Cs4Rb2OTe2 (C2/m)
functional: PBEsol
S-wave velocity of the polycrystalline material: 1.318 km s⁻¹
Debye temperature Θ_D from the average sound velocity: 128.6 K

ordered Ba0.5Sr0.25Ca0.25S (P2/m, monoclinic)
functional: PBEsol
atomic volume: 28.0 Å³ per atom